At the ωB97M-V//PBE0-D3(BJ) level, the gas-phase reaction RhCl3 + NH3 → RhCl2(NH2) + HCl (remark: not checked against measurements; a ground state's spin is unsure) shows a reaction enthalpy ΔHr at T = 298 K of 8.9 kJ mol⁻¹, a reaction Gibbs free energy at 298 K and 1 bar of 11 kJ mol⁻¹, a reaction Gibbs free energy at 500 K and 1 bar of 11 kJ mol⁻¹ and a reaction Gibbs free energy at 700 K and 1 bar of 11 kJ mol⁻¹.

According to GGA-PBEsol, La3Pt4Zn4 in Immm (structure optimized with r2SCAN, axes chosen so that c > b > a) has a mean Fermi velocity vF of 4.71 ×10⁵ m/s.

At the LDA on r2SCAN+rVV10 geometries level, a freestanding (100)-oriented tetragonal Hf0.5Zr0.5O2 (P42/nmc) thin film with a thickness of 8 cation layers (indices for lattice parameters 3.6, 3.6 and 5.2 Å, cation planes alternately Hf and Zr, ε_biaxial = +1.5%, pristine surfaces) (remark: not checked against measurements) shows a ΔE_bulk of the parent crystal at the same strain vs. the strain-free m-phase (P21/c) of 119.1 meV per cation.

At the ωB97M-V/C-PCM//B3LYP-D4 level, the aqueous cleavage of the Ge-Ge bond of Ge(OH)2-Ge on an edge of a ten-atom cage cut from germanium and capped with H, as on a (100) face (a cluster model of germanium) by HF (3 further explicit waters, etchant at 1 mol/L, associative path) (remark: this method missed its lab check; the change with temperature is unreliable; ωB97M-V's barriers for Ge and SiGe are far above those from measured etch rates) shows a log10 k (Eyring, per bond, k in s⁻¹, 80 °C, 1 M etchant) of -7.6.

According to transition-state theory on rev-vdW-DF2//r2SCAN+rVV10, the reaction S (adatom) + Ge (top layer) → S (top layer) + Ge (adatom) (an adatom's exchange into the top layer) on clean Si(001)-2×1 terminated by a monolayer of Ge (surface supercell of 2.36 nm²) (remark: not checked against measurements; a spin crossing wasn't calculated; its electronic state is in doubt) has a log10 of k in 1/s for the activated step at a temperature of 400 °C of 7.8, a log10 of k in 1/s for the activated step at a temperature of 600 °C of 9.0, a log10 of k in 1/s for the activated step at a temperature of 800 °C of 9.8 and a log10 of k in 1/s for the activated step at a temperature of 1000 °C of 10.4.

According to RPBE//r2SCAN+rVV10, the initially clean wurtzite ZnO(10-10) surface after adsorption of 4.5 H atoms per nm² (cell area 1.34 nm²) has a change in vacuum level on surface modification, aligned to the potential in the slab interior of -0.69 eV.

At the rev-vdW-DF2 level, the Al(CH3CH(CH2)CH3)Cl adspecies on (110)-oriented, aluminum-terminated Al3Ti shows a minimum bond length from adsorbed-species aluminum to surface titanium of 2.68 Å, a shortest adsorbate-surface Al-Al bond length of 2.83 Å, a minimum bond length from adsorbed-species chlorine to surface aluminum of 2.40 Å, a r(Al–C) within the adsorbate of 1.99 Å, a longest intra-adsorbate C-C bond length of 1.54 Å and a r(Al–Cl) within the adsorbate of 2.38 Å.

According to r2SCAN-D4//ωB97X-D3(BJ), the gas-phase dissociative electron attachment e⁻ + HfCp2Br → HfCp2 + Br⁻ (remark: not checked against measurements; a ground state's spin is unsure) has a thermodynamic energy threshold E_thr at 0 K of 1.46 eV.

According to PBEsol on r2SCAN geometries, an extra Au atom in hydrogenated amorphous silicon, with 10% H (charge 0, mean over cells' lowest sites) (remark: not checked against measurements; a learned potential made the glass; charge or spin leaves the guest in some cells; the glass settled further in some cells) has an E_sol vs. bulk Au of -0.14 eV and a solution energy relative to a free gold atom of -3.87 eV.

According to HISS, a Si dangling bond (backed by three C) near the interface of SiO2 on the polar faces of 4H-SiC (0.8 Å into the 4H-SiC from interface 1, the Si face, (0001), of 4H-SiC against SiO2, total charge 0, reaction: Si• + H2 → Si-H + H) (remark: one path at one site in one model; the released atom ends up bonded, not free; the same calculation in HSE06 missed its lab check) has a barrier for the forward reaction of 1.04 eV, an ETS − EFS of 2.45 eV and an energy of reaction (final minus initial state) of -1.41 eV.

According to B2GP-PLYP-D3(BJ)//ωB97X-D3(BJ), the gas-phase dissociative ionization e⁻ + FeCpCl(CO)2 → FeCl(CO)2⁺ + Cp + 2 e⁻ (remark: not checked against measurements) has a thermodynamic energy threshold E_thr at 0 K of 11.02 eV.

According to rev-vdW-DF2, MoHCl4 adsorbed on Mo(110) (remark: some starts fell apart, so it may be short-lived) has a shortest adsorbate-surface Mo-Mo bond length of 2.56 Å, a minimum bond length from adsorbed-species chlorine to surface molybdenum of 2.53 Å, a length of the longest Mo-Cl bond within the adsorbed species of 2.69 Å and a r(Mo–H) within the adsorbate of 1.75 Å.

At the transition-state theory on HSE06-D3(BJ)//r2SCAN+rVV10 level, the reaction Si-H* + SiH3Cl → Si-SiH2Cl* + H2 on Si(100)-(2×1) with H-Si-Si-H surface dimers (one H per dimer atom) (1.18 nm² periodic slab, gas held at 10 Pa) (remark: r2SCAN+rVV10 missed its lab check on sticking probabilities; with estimated vibrations) shows a log10 of net reaction events per site per second at 150 °C, disregarding competing reactions of -18.0, a log10 of net reaction events per site per second at 250 °C, disregarding competing reactions of -14.2, a log10 of net reaction events per site per second at 350 °C, disregarding competing reactions of -11.6 and a log10 of net reaction events per site per second at 450 °C, disregarding competing reactions of -9.8.

At the HSE06 on r2SCAN geometries level, an O atom (bonded to 1 In and 3 Zn; 3.35 Å from the defect) at an O vacancy holding one H (charge +1; as H on metal; the missing O was bonded to 2 In and 2 Zn; nearest metals Zn at 1.9 Å, In at 2.1 Å, In at 2.9 Å, Zn at 3.1 Å and Ga at 3.1 Å) in amorphous InGaZnO_x (In/Ga/Zn molar ratio 3/1/2) (remark: such values missed their lab check; a learned potential made the glass; the sign means little, as η is near 1) shows a ¹⁷O quadrupolar coupling constant C_Q of -2.87 MHz.

At the r2SCAN+rVV10//rev-vdW-DF2 level, CH3N(CH)CHCHNCH3* → CH3NCHCH* + CH3NCH* on Co/Si-terminated CoSi(100) (remark: the same calculation in rev-vdW-DF2 missed its lab check; the slab's lower magnetic state isn't used) shows an activation energy (Ea) relative to the adsorbed reactant state of 1.13 eV.

At the LAK on r2SCAN geometries level, a Ga atom (bonded to 4 O; 3.63 Å from the defect) at interstitial H (charge -1; as a hydroxyl; nearest metals Ga at 2.4 Å, Zn at 2.6 Å, In at 3.0 Å, Ga at 3.1 Å and Zn at 3.3 Å) in amorphous InGaZnO_x (In/Ga/Zn molar ratio 1/3/2) (remark: such values missed their lab check; a learned potential made the glass; metals trap two of the electrons, and in HSE06 such forms are almost never as stable as charge +1; includes a lasting rearrangement of the glass) shows a ⁷¹Ga quadrupole coupling C_Q (eQV_zz/h) of -19.0 MHz.

At the RPBE ΔSCF on r2SCAN+rVV10 geometries level, a P atom (bonded to 3 H, and to Ru of the surface) of intact adsorbed PH3 on Ru(0001), with a quarter layer of O in hcp hollows (2×2) (coverage 0.99 per nm²) (remark: its lab check passed, but had no case like this; at best metastable, as a reacted form is lower) shows a binding energy of the P 2p3/2 photoemission line (zero at the Fermi level, calibrated using one measured line) of 130.52 eV.

At the binary-encounter-Bethe (BEB) theory on Hartree-Fock orbitals with an ωB97M-V threshold level, gaseous BClBr2 (name: dibromochloroborane) (remark: not checked against measurements) shows a peak total electron-impact ionisation cross-section of 12.0 Å² and an E(σ_max) for electron-impact ionization of 66 eV.

At the transition-state theory on r2SCAN+rVV10 level, the reaction O-[C4H12NSi]* + Ru(acac)3 → O-Ru(acac)2* + [C4H12NSi]acac (Ru(acac)3 = tris(acetylacetonato)ruthenium) at a full inhibitor layer of bis(dimethylamino)dimethylsilane (bound by SiMe2(NMe2)2 + H* → SiC4H12N* + C2H7N; 2.1 per nm²) on amorphous SiO2 with 4.1 OH per nm² (1.45 nm² cell, gas at 10 Pa) (remark: not checked against measurements; a higher saddle may lie on the way; crowded by its periodic images; one patch of a glass that a learned potential made; the slab has a lower form; with estimated vibrations) shows a log10(ν / s⁻¹) of the reaction out of the adsorbed state at 250 °C of 10.5 and a log10 of the forward rate constant from the adsorbed state (s⁻¹) at 250 °C of -24.3.

At the rev-vdW-DF2//r2SCAN+rVV10 level, the reaction [CH3O]* + RuCp2 → C5H5* + [CH3O]Ru(C5H5)* (RuCp2 = bis(cyclopentadienyl)ruthenium) at a full inhibitor layer of trimethoxy(propyl)silane (bound by Si(nPr)(OMe)3 → SiC5H13O2* + CH3O*; 1.7 per nm²), less one molecule per cell, on TiN(100) (clean surface) (supercell area of 1.78 nm²) (remark: not checked against measurements) shows a final-state energy with products adsorbed, relative to reactants at infinite separation of 0.85 eV and an overall energy change of reaction from isolated reactants to isolated products of 2.48 eV.

According to LDA, a perovskite cell of 8 SrHfO3 units with co-substitution of 1 Hf by Al and 1 O by F (lowest-energy config. found, stress = 0, SG P1, pseudocubic a ≤ b ≤ c, single domain, 0 K, const. strain) (remark: not checked against measurements) has a large-signal permittivity along c over ±1 MV/cm of 29.9, a change in c-axis polarization on applying 1 MV/cm along c with the stiffer polarity of 2.55 μC/cm², a stored energy density at 1 MV/cm along c (stiffer field polarity) of 1.28 J/cm³, a P(1 MV/cm) − P(0) along c in the softer sense of 2.56 μC/cm² and an energy stored per unit volume at 1 MV/cm with the field along c in the more easily polarised sense of 1.28 J/cm³.

According to ωB97M-V//ωB97X-D3(BJ), the gas-phase dissociation InF3(thf) → InF3 + THF (thf: tetrahydrofuran) (remark: not checked against measurements) has a BDE(0 K) of 1.34 eV.

At the rev-vdW-DF2//r2SCAN+rVV10 level, the reaction OH* + BuPO3H2 → O2P(OH)Bu* + H2O (BuPO3H2 = butylphosphonic acid) on Cu2O(100) with 5.6 bridging OH per nm² (a model of copper's native oxide) (1.43 nm² cell) (remark: not checked against measurements) shows a final-state energy with products adsorbed, relative to reactants at infinite separation of -0.90 eV, an overall energy change of reaction from isolated reactants to isolated products of -0.78 eV, an overall energy change from isolated reactants to isolated products (with annealing of the surface) of -0.98 eV and a ΔE_des (gaseous product) of 0.12 eV.

According to r²SCAN, MnP-type NiSi(010) under a thin melt-quenched SiOCH layer (layer of 50 atoms per nm², mean of 2 samples, 114 Å² surface cell) (remark: a learned potential made the layer) has a mean Ni-H bond length at the interface with the substrate, added-atom bonds only of 1.64 Å, a mean Si-C bond length at the interface with the substrate, added-atom bonds only of 1.87 Å, a mean Si-H bond length at the interface with the substrate, added-atom bonds only of 1.59 Å and a mean Si-O bond length at the interface with the substrate, added-atom bonds only of 1.66 Å.

According to rev-vdW-DF2, one copper atom incorporated on the zirconium sublattice of ZrSi2 at 1.1 Å below the silicon-terminated (021) face (axes c < a < b) has a z(Cu) − z(top atoms of clean surface) of -1.46 Å, an off-center displacement of Cu of 0.48 Å, a nearest-neighbor Cu–Si distance of 2.43 Å, an atoms-in-molecules (AIM) charge of copper of -0.07 e and a maximum host-atom displacement of 0.60 Å.

According to r²SCAN, 1/2[1-11](110) slip in CuZn in Pm-3m (remark: not checked against measurements) has a γus (normal relaxation only) of 447 mJ/m², a fractional slip displacement at the energy maximum, relaxed only along the plane normal of 0.52, a peak restoring shear stress from the GSFE curve, normal-only relaxation of 5.58 GPa and a GSFE at full slip (normal relaxation only) of 105 mJ/m².

According to r2SCAN+rVV10//rev-vdW-DF2, atomic Rh adsorbed on Al/Rh-terminated RhAl(110) (remark: the same calculation in rev-vdW-DF2 missed its lab check) has a formation energy relative to Rh(s) of 1.07 eV.

According to harmonic transition-state theory on RPBE//rev-vdW-DF2, the reaction Ta(NH2)Cl3* + H* → Ta(NH2)Cl2* + HCl* on N-terminated ε-TaN(10-11) (remark: the saddle is mainly another motion than the bond's breaking; a reactant or product has no intact minimum) has a lg(kf/s⁻¹) at 200 °C, site-normalised, unit coverages of -17.2, a lg(kf/s⁻¹) at 300 °C, site-normalised, unit coverages of -11.9 and a lg(kf/s⁻¹) at 400 °C, site-normalised, unit coverages of -8.3.

At the r²SCAN level, an O atom (bonded to 2 In, 1 Ga and 1 Zn; to 1 In, 1 Ga and 1 Zn without the defect; 3.04 Å from the defect) at an O vacancy holding two H (charge 0; as two H on metals; the missing O was bonded to 2 In and 1 Zn; nearest metals In at 2.0 Å, Zn at 2.3 Å, In at 2.4 Å, Ga at 2.8 Å and Ga at 3.4 Å) in amorphous InGaZnO_x (In/Ga/Zn molar ratio 3/2/1) (remark: not checked against measurements; a learned potential made the glass; with the core hole its sign may differ) shows an initial-state O 1s core-level binding energy shift relative to the O average in the defect-free film of 0.21 eV and an initial-state chemical shift of the O 1s XPS binding energy from the same atom's defect-free value of 0.38 eV.

According to scalar-relativistic r2SCAN, the La + Bi system (two neutral atoms in free space) (lowest electronic state found, interaction energy divided by the bare nuclear Coulomb repulsion) (remark: not checked against measurements; r2SCAN's free La atom has a configuration that isn't the lowest in CCSD(T); lacks spin-orbit coupling, which matters here) has a screening function χ at an internuclear separation of 2 Å of 0.000233, a screening function χ at an internuclear separation of 2.2 Å of 6.71e-05, a screening function χ at an internuclear separation of 2.4 Å of -3.39e-05 and a screening function χ at an internuclear separation of 2.6 Å of -8.49e-05.

At the r2SCAN+rVV10 with HSE06 band edges level, H on the N site (HN) in hexagonal BN (dopant-favourable growth limit, (Δμ_H, Δμ_N) = (-0.71, -2.81) eV with respect to the elements) (remark: an unsure finite-size correction; not checked against measurements) shows a formation energy at the VBM for charge state -2 of 15.72 eV.

At the transition-state theory on ωB97M-V//r2SCAN+rVV10 level, the reaction N-Hf(NMe2)3* + N2H4 → N-Hf(NMe2)2(NHNH2)* + HNMe2 (co-reactant's ligand exchange; following N-H* + Hf(NMe2)4 → N-Hf(NMe2)3* + HNMe2; the grafted Hf is bonded to one NH and one NH2 of the surface) on β-Si3N4(0001) with 6.0 NH2 and 6.0 NH per nm² (1.50 nm² cell) (remark: r2SCAN+rVV10 missed its lab check on barriers; a higher saddle may lie on the way) shows a lg(k/s⁻¹), adsorbed state → TS, at 100 °C of -2.4, a lg(k/s⁻¹), adsorbed state → TS, at 200 °C of 0.8, a lg(k/s⁻¹), adsorbed state → TS, at 300 °C of 2.9 and a lg(k/s⁻¹), adsorbed state → TS, at 400 °C of 4.5.